Calculated properties

Al2 As6 Ga3 In1 [No. 156]; SevenNet-0 (machine-learned potential); enthalpy of formation -0.37 eV/atom
Ge4 S1 Se3 [No. 2]; PBE (remark: doubtful: it includes the strain energy of another functional's geometry); enthalpy of formation -0.24 eV/atom
Al2 Au3 Ga1 Te6 [No. 8]; PBEsol; enthalpy of formation -0.15 eV/atom
triiron silicide [No. 225]; PBE (remark: doubtful: it includes the strain energy of another functional's geometry); enthalpy of formation -0.27 eV/atom [observed: formation enthalpy = -94.1 kJ/mol (298 K)]